[HSE06] TiW4 (space group #166): density of states within about 0.2 eV of the Fermi energy = 0.390 states/eV per atom, VRH shear modulus G = 109.6 GPa, Young's modulus E in the Hill approximation = 290.7 GPa, c11 = 418.3 GPa, c12 = 217.8 GPa, c13 = 213.1 GPa
[BEEF-vdW] TiNbCN (space group #123): density of states within about 0.2 eV of the Fermi energy = 0.400 states/eV per atom, average electron speed at the Fermi level = 6.870 10⁵ m/s
[r2SCAN] In2PSb (space group R3m): density of states within about 0.2 eV of the Fermi energy = 0.032 states/eV per atom
[r2SCAN] TiV2WN4 (space group P3m1): density of states within about 0.2 eV of the Fermi energy = 0.291 states/eV per atom
[WC] CaScSeS (space group #160): density of states within about 0.2 eV of the Fermi energy = 0.457 states/eV per atom, average electron speed at the Fermi level = 4.693 10⁵ m/s
[HSE06] MoPd2Au2 (space group #164): density of states within about 0.2 eV of the Fermi energy = 0.604 states/eV per atom
[optB88-vdW] HfTiMoPt (space group #99): density of states within about 0.2 eV of the Fermi energy = 0.695 states/eV per atom, average electron speed at the Fermi level = 3.507 10⁵ m/s
[HSE06] TiRhP (space group #189): density of states within about 0.2 eV of the Fermi energy = 0.318 states/eV per atom
[r2SCAN] A15 Nb3Sn (space group Pm-3n), +1.6% uniaxial strain along [001]: density of states within about 0.2 eV of the Fermi energy = 1.208 states/eV per atom, strain-induced change in total energy = -0.694 meV/atom, longitudinal stress in uniaxial tension (+) or compression (−) = 1.359 GPa
[r2SCAN] InGa2 (space group I4/mmm), on the lattice of InSn2 (remark: doubtful): density of states within about 0.2 eV of the Fermi energy = 0.551 states/eV per atom, average electron speed at the Fermi level = 8.813 10⁵ m/s
[r²SCAN+SOC] CrRh3 (space group #194): density of states within about 0.2 eV of the Fermi energy = 1.085 states/eV per atom, highest spin magnetic moment among all atomic sites = 2.840 μ_B, maximum absolute site-resolved orbital moment m_orb = 0.035 μ_B
[r2SCAN] Ti3Co (space group #71): density of states within about 0.2 eV of the Fermi energy = 1.086 states/eV per atom, average electron speed at the Fermi level = 2.547 10⁵ m/s
[r²SCAN+SOC] YAu4Ag2 (space group #139): density of states within about 0.2 eV of the Fermi energy = 0.495 states/eV per atom
[r²SCAN+rVV10] ScNbFe4 (space group #216): density of states within about 0.2 eV of the Fermi energy = 0.649 states/eV per atom, spin polarization P close to the Fermi level = 11.97 %, highest spin magnetic moment among all atomic sites = 2.443 μ_B
[WC] VPt5 (space group #123): density of states within about 0.2 eV of the Fermi energy = 1.193 states/eV per atom
[rVV10] Cu3Ge (space group #221): density of states within about 0.2 eV of the Fermi energy = 0.323 states/eV per atom, average electron speed at the Fermi level = 9.691 10⁵ m/s
[PBEsol] YAu2Si2 (space group #139), [110], [001] shear strain component = +6.75%: density of states within about 0.2 eV of the Fermi energy = 0.241 states/eV per atom, strain-induced change in total energy = 16.81 meV/atom, τ = 4.393 GPa
[r²SCAN+D4+SOC] Au5Cu (space group #123): density of states within about 0.2 eV of the Fermi energy = 0.262 states/eV per atom
[WC] IrO2 (space group P42/mnm), -1% uniaxial strain along [100]: density of states within about 0.2 eV of the Fermi energy = 0.483 states/eV per atom
[HSE06] Mg2YAg3 (space group P4/mmm), on the lattice of Mg2YPd3: density of states within about 0.2 eV of the Fermi energy = 0.365 states/eV per atom
[PBEsol] Mn2CoZn (space group #99), -1.5% (100) biaxial strain (remark: doubtful): density of states within about 0.2 eV of the Fermi energy = 0.951 states/eV per atom, average electron speed at the Fermi level = 1.425 10⁵ m/s, spin polarization P close to the Fermi level = 64.36 %, highest spin magnetic moment among all atomic sites = 2.200 μ_B, strain-induced change in total energy = 2.901 meV/atom, mean in-plane stress (negative in compression) = -2.505 GPa
[revTPSS] WRu2Cu (space group #225): density of states within about 0.2 eV of the Fermi energy = 1.083 states/eV per atom, average electron speed at the Fermi level = 3.083 10⁵ m/s
[HISS] Ti2NbMoN2 (space group #44): density of states within about 0.2 eV of the Fermi energy = 0.342 states/eV per atom
[vdW-DF-cx] Pd2Cu2InSn (space group #107), -0.8% (110) biaxial strain: density of states within about 0.2 eV of the Fermi energy = 0.414 states/eV per atom